DFT results

monoclinic HfO₂, (Si_{Hf}–Nb_{Hf}) defect complex, spin magnetic moments of 2 and 1 μB in charge states -1 and -2, respectively, metastable in charge state -2 by r2SCAN (remark: such values missed their lab check) -> Franck–Condon shift d_FC in charge state -1, from the geometry of charge state -2 0.75 eV, mean number of phonons emitted (Huang–Rhys factor) on relaxing in charge state -1 from the charge -2 geometry 20, effective phonon frequency ħΩ for charge state -1 in the -1/-2 configuration coordinate diagram 29 meV, effective phonon frequency ħΩ for charge state -2 in the -1/-2 configuration coordinate diagram 25 meV
diamond cubic Si (space group Fd-3m), (Te_{Si}–Se_{Si}) defect complex, total magnetization (μB): 0 for q = +2, 1 for q = +1 by DD-r²SCAN (remark: such values missed their lab check) -> Franck–Condon shift d_FC in charge state +2, from the geometry of charge state +1 0.04 eV, mean number of phonons emitted (Huang–Rhys factor) on relaxing in charge state +2 from the charge +1 geometry 2.1, effective phonon frequency ħΩ for charge state +2 in the +2/+1 configuration coordinate diagram 19 meV, Franck–Condon shift d_FC in charge state +1, from the geometry of charge state +2 0.04 eV, mean number of phonons emitted (Huang–Rhys factor) on relaxing in charge state +1 from the charge +2 geometry 2.0, effective phonon frequency ħΩ for charge state +1 in the +2/+1 configuration coordinate diagram 19 meV
4H-SiC (space group P63mc), Si on C's site next to interstitial O, on the quasi-cubic site of C, net spin 0 μB at charge +2 and 1 μB at charge +1, in a metastable form at charge +2 by HSE06 (remark: one charge is never the lowest (negative U); such values missed their lab check) -> Franck–Condon shift d_FC in charge state +2, from the geometry of charge state +1 1.32 eV, mean number of phonons emitted (Huang–Rhys factor) on relaxing in charge state +2 from the charge +1 geometry 31, effective phonon frequency ħΩ for charge state +2 in the +2/+1 configuration coordinate diagram 40 meV, Franck–Condon shift d_FC in charge state +1, from the geometry of charge state +2 1.06 eV, mean number of phonons emitted (Huang–Rhys factor) on relaxing in charge state +1 from the charge +2 geometry 27, effective phonon frequency ħΩ for charge state +1 in the +2/+1 configuration coordinate diagram 37 meV
β-Si3N4 (space group P63/m), B on Si's site next to C on Si's site, net spin 2 μB at charge +1 and 1 μB at charge 0, in a metastable form at charge +1 by HISS (remark: such values missed their lab check) -> Franck–Condon shift d_FC in charge state +1, from the geometry of charge state 0 1.02 eV, mean number of phonons emitted (Huang–Rhys factor) on relaxing in charge state +1 from the charge 0 geometry 15, effective phonon frequency ħΩ for charge state +1 in the +1/0 configuration coordinate diagram 59 meV, Franck–Condon shift d_FC in charge state 0, from the geometry of charge state +1 1.21 eV, mean number of phonons emitted (Huang–Rhys factor) on relaxing in charge state 0 from the charge +1 geometry 16, effective phonon frequency ħΩ for charge state 0 in the +1/0 configuration coordinate diagram 70 meV
wurtzite GaN (space group P63mc), Fe on Ga's site next to interstitial N, net spin 4 μB at charge 0 and 3 μB at charge -1 by r2SCAN (remark: such values missed their lab check) -> Franck–Condon shift d_FC in charge state 0, from the geometry of charge state -1 0.51 eV, mean number of phonons emitted (Huang–Rhys factor) on relaxing in charge state 0 from the charge -1 geometry 14, effective phonon frequency ħΩ for charge state 0 in the 0/-1 configuration coordinate diagram 30 meV, Franck–Condon shift d_FC in charge state -1, from the geometry of charge state 0 0.73 eV, mean number of phonons emitted (Huang–Rhys factor) on relaxing in charge state -1 from the charge 0 geometry 15, effective phonon frequency ħΩ for charge state -1 in the 0/-1 configuration coordinate diagram 42 meV
monoclinic ZrO2 (space group P21/c), Sr on Zr's site, net spin 2 μB at charge +2 and 1 μB at charge +1, in a metastable form at charge +1 by HISS (remark: the same atoms are lower as another defect; from an extrapolated curve; such values missed their lab check) -> Franck–Condon shift d_FC in charge state +2, from the geometry of charge state +1 1.42 eV, mean number of phonons emitted (Huang–Rhys factor) on relaxing in charge state +2 from the charge +1 geometry 36
wurtzite AlN (space group P6₃mc), (Vac_{Al}–Si_{Al}) defect complex, spin magnetic moments of 2 and 3 μB in charge states +2 and +1, respectively, metastable in charge state +2 by DD-r²SCAN (remark: may be a broken-symmetry spin state; the spin is unsure; the pair isn't bound at some charges; such values missed their lab check) -> Franck–Condon shift d_FC in charge state +2, from the geometry of charge state +1 0.86 eV, mean number of phonons emitted (Huang–Rhys factor) on relaxing in charge state +2 from the charge +1 geometry 13, effective phonon frequency ħΩ for charge state +2 in the +2/+1 configuration coordinate diagram 59 meV, Franck–Condon shift d_FC in charge state +1, from the geometry of charge state +2 0.76 eV, mean number of phonons emitted (Huang–Rhys factor) on relaxing in charge state +1 from the charge +2 geometry 11, effective phonon frequency ħΩ for charge state +1 in the +2/+1 configuration coordinate diagram 60 meV